dinickel silicide (space group Pnma), off-stoichiometric, +0.2 at.% Si by r²SCAN + dilute-defect thermodynamics (remark: this method missed its lab check on diffusion in compounds) => apparent activation energy for a-axis diffusion by the Ni vacancy mechanism at 300 °C, vacancy formation plus migration 1.40 eV, Ea = E_f + Em for diffusion along [100] mediated by Si antisite-vacancy pairs at 300 °C, effective value 1.11 eV, effective activation energy for Ni interstitial-mediated diffusion along the a axis at 300 °C (formation + migration) 4.46 eV, effective activation energy for Si interstitial-mediated diffusion along the a axis at 300 °C (formation + migration) 3.52 eV
the aqueous cleavage of the Si-Si bond of Si(OH)3-SiH2OH (a cluster model of silicon) by OH⁻, 3 further explicit waters, etchant at 1 mol/L, associative path by ωB97M-V/C-PCM//B3LYP-D4 (remark: this method missed its lab check) => complexation free energy at 25 °C (reactant complex minus separated reactants) -21.6 kJ/mol, ΔG‡(TS1) vs. separated reactants (Si–O formation, 25 °C) 20.9 kJ/mol, G(first intermediate, adduct) − G(separated reactants) at 25 °C 1.4 kJ/mol, Gibbs free energy ΔG at 25 °C of the second transition state, in which the Si–Si bond breaks, referenced to infinitely separated reactants 15.1 kJ/mol, ΔG(separated reactants → Int2) at 25 °C, with the bond cleaved and a new substituent on the central atom -27.4 kJ/mol, TS3 free energy referenced to the free reactants (H transfer, 25 °C) -22.8 kJ/mol
polar orthorhombic (Pca21) HfO2 with 12.5% Ce on the cation sites, the dopants clustered on neighbouring sites, stress-free Hf28Ce4O64 supercell, uniform polarization switching with interchange of the polar and nonpolar layers by PBEsol (remark: not checked against measurements; another path to the same state is lower) => activation barrier for ferroelectric switching 75.8 meV per formula unit
osmium (space group P63/mmc), freestanding 0.71 nm thick membrane with (10-10) surface orientation, made, N = 6 atomic layers, both surfaces ending in Os, truncated 0.79 Å above the next plane, T = 300 K, J ∥ [1-210], atomic-sphere-projected weights by r²SCAN (remark: magnetic here, unlike the bulk, perhaps spuriously; functionals differ widely on its moments) => fraction of the ballistic conductance carried by layer 1 from the top 20.9 %, fraction of the ballistic conductance carried by layer 2 from the top 14.8 %, fraction of the ballistic conductance carried by layer 3 from the top 14.3 %
hydroxylated monoclinic HfO2(-111) surface with terminal and bridging OH densities of 2.3 and 2.3 nm⁻², respectively, reaction OH* + EtSH → SEt* + H2O (surface group's replacement), 1.31 nm² supercell by r²SCAN+rVV10 => ZPE correction to the activation barrier, relative to the adsorbed state -0.10 eV, difference in zero-point energy between the transition state and the separated reactants -0.03 eV, ZPE shift of the initial-state adsorption energy (before reaction) 0.06 eV, ZPE correction to the reaction energy, separated reactants → separated products 0.01 eV
Si–O bond cleavage in the gallium silicate cluster model Si(OH)3–OGa(OH)2(H2O) by F⁻ in aqueous solution, 3 extra explicit H2O, [etchant] = 1 M, associative pathway by r²SCAN-D4/SMD//B3LYP-D4 (remark: this method missed its lab check; the change with temperature is unreliable; a lower path may exist; the metal has fewer neighbors than in many solids, so may react far more easily than its film; the metal may hold too few waters; forms with a further bridge, which can be much lower, were left out) => per-bond log10 TST rate (rate in s⁻¹) for 1 M etchant at T = 80 °C 2.2
near-interface regular Zn–O bond, a-SiO2 on a-InGaZnO4, 0.6 Å into the amorphous SiO2 from interface 1, total charge 0, reaction: Zn-O + HF → Zn-F + H-O by HSE06 (remark: one path at one site in one model; an end point may not be fully relaxed; not checked against measurements) => energy change from the isolated neutral site and gaseous HF to the initial state -0.12 eV, apparent reaction barrier measured from the isolated neutral site and gaseous HF 1.18 eV, final-state energy relative to the isolated neutral site and gas-phase HF 1.08 eV
a-Al2O3 with an OH site density of 7.2 sites/nm², reaction O-H* + Hf(NMe2)4 → O-Hf(NMe2)3* + HNMe2 (Hf(NMe2)4 = tetrakis(dimethylamido)hafnium) at a full inhibitor layer of (dimethylamino)trimethylsilane (bound by SiMe3(NMe2) + H* → SiC3H9* + C2H7N; 2.7 per nm²), less one molecule per cell,, surface cell area 1.11 nm² by r²SCAN+rVV10 (remark: one patch of a glass that a learned potential made; the slab has a lower form) => net Bader charge of the reacting O atom at the TS -1.48 e, net Bader charge of the reacting H atom at the TS 0.57 e, net Bader charge of the reacting Hf atom at the TS 2.50 e, net Bader charge of the reacting N atom at the TS -1.24 e
elemental rhodium (space group Fm-3m), silicon atoms randomly occupying rhodium lattice sites, mean over directions with stationary atoms, 12.0 defects for every 100 sites of the host lattice by PBEsol + Kubo-Greenwood (remark: not checked against measurements) => ρ_res 44.5 μΩ-cm, residual resistivity per unit defect concentration 3.7 μΩ cm per % of sites
gas-phase dissociative ionization e⁻ + CuMe → Cu⁺ + CH3 + 2 e⁻ by ωB97M-V//ωB97X-D3(BJ) (remark: not checked against measurements) => thermochemical threshold Eth(0 K) 10.14 eV
Si0.5Ge0.5(100)-(2×1):H (1 H per dimer atom), SiH4 adsorbed, surface cell area 1.22 nm², p = 10 Pa by transition-state theory on HSE06-D3(BJ)//r²SCAN+rVV10 (remark: not checked against measurements; one random arrangement of the alloy) => log₁₀ of the equilibrium fractional surface coverage of the undissociated molecule at 250 °C, reactions excluded -7.2
adsorbate-free Cu (111) facet, C atom (bonded to H and 2 C, and to Cu of the surface) of intact adsorbed hexafluoroacetylacetone (enol), coverage = 1.14/nm2 by r²SCAN+rVV10 => d(C–H) 1.08 Å, shortest C–C bond length 1.40 Å, largest bond length d(C–C) 1.47 Å, carbon–copper bond distance to the surface 2.20 Å, z coordinate relative to the highest non-hydrogen atom of the slab without adsorbate 2.2 Å
amorphous form of Ni60Nb40, equal spin-up and spin-down densities imposed by RPBE on rescaled r²SCAN cells (remark: not checked against measurements; a learned potential made the glass) => density 8.51 g cm⁻³
O vacancy in the vicinity of the a-In3GaZn2O8/a-HfO2 interface, 2.5 Å from interface 1 in a-In3GaZn2O8, coordinated by 3 In and 1 Zn by HISS (remark: one site in one model; the glass itself may hold the carrier; a lower structure may be missing; the same calculation in HSE06 missed its lab check) => Et − Ev (+2/0), a-In3GaZn2O8 2.83 eV
Al3Ta(110) slab with one C atom substituted at the Ta site 4.0 Å below its Al-terminated surface, optimized geometry has C off its nominal site by r²SCAN+rVV10 on rescaled rev-vdW-DF2 geometries (remark: the same calculation in rev-vdW-DF2 missed its lab check on pure metals) => reaction energy for C substitution on the Ta site, consuming CH4(g) and producing 2 H2(g) and Ta(s) 4.96 eV
α-cristobalite SiO2(101) terminated by 4.9 non-geminal single silanol groups per nm², reaction O-H* + SiMe2(NMe2)2 → O-SiMe2(NMe2)* + HNMe2 (first ligand exchange), 1.63 nm² supercell by r²SCAN+rVV10 (remark: not checked against measurements; includes a rearrangement after desorption; the by-product is still bonded) => energy required to desorb the gaseous product -0.48 eV
dissociative electron capture by gaseous GeH2(CF3) to give GeH(CF3)⁻ and atomic hydrogen by r²SCAN-D4//ωB97X-D3(BJ) (remark: not checked against measurements) => thermochemical threshold Eth(0 K) 0.57 eV
V_N near the Si2N2O/Si(001) interface, within a-Si2N2O, 3.2 Å beyond interface 2, first shell of 3 Si by TASK (remark: one site in one model; the same calculation in HSE06 missed its lab check) => defect level (+1/-1) above EV of silicon 0.69 eV
otherwise H-passivated Si(001)-2×1 surface with rebonded SB steps, reaction SiH2Cl2(g) → SiHCl2* + H* (dissociative adsorption) at the two atoms of the upper terrace's last dimer (bare Si and bare Si), 4.73 nm² supercell by r²SCAN+rVV10 => length of the newly formed Si-Si bond in the product 2.32 Å, length of the newly formed H-Si bond in the product 1.49 Å
ruthenium monosilicide (space group Pm-3m), under [110] uniaxial tensile stress by r²SCAN (remark: past the first instability in r2SCAN) => minimum phonon frequency over q-points commensurate with a small supercell at a tensile strain of 7.5% (excluding acoustic modes at Γ, imaginary given as negative) -2.38 THz, minimum phonon frequency over q-points commensurate with a small supercell at a tensile strain of 12.5% (excluding acoustic modes at Γ, imaginary given as negative) -5.56 THz, minimum phonon frequency over q-points commensurate with a small supercell at a tensile strain of 20% (excluding acoustic modes at Γ, imaginary given as negative) -7.29 THz
CCF2* → CCF* + F* on Ir(111) by rev-vdW-DF2 (remark: not checked against measurements) => ΔrE for separately adsorbed species 0.75 eV
F-43m SiGe containing 8.7×10²⁰ cm⁻³ of Ga_Si defects (3.7% of Si sites), atomically ordered alloy, neutral dopants on a regular lattice, r2SCAN cell of the dopant-free crystal, SOC off by TASK on r²SCAN geometries (remark: the same calculation in HSE06 missed its lab check) => calculated change in the gap between the host-like VBM and CBM on doping -0.086 eV
aqueous cleavage of the Si-O bond of Si(OSiH3)2(SiH3)-OSiH3 (a cluster model of silicon's native oxide) by acid hydrolysis with H3O⁺, 3 extra explicit H2O, [etchant] = 1 M, associative pathway by ωB97M-V/SMD//B3LYP-D4 (remark: this method missed its lab check; in ωB97M-V/SMD it lies below a neighboring minimum, so is no barrier from that side; probably too high, as the hydronium must stay beside the bond) => Gibbs free energy difference ΔG at 25 °C of transition state 1 (Si-O formation accompanied by H transfer) with respect to the sum of the isolated reactants 91.9 kJ/mol
gas-phase electron-impact dissociative ionization SiH2(NiPr2) + e⁻ → NiPr2⁺ (rearranged) + SiH2 + 2e⁻ by PBE0-D3(BJ)//ωB97X-D3(BJ) (remark: not checked against measurements) => thermochemical threshold Eth(0 K) 8.18 eV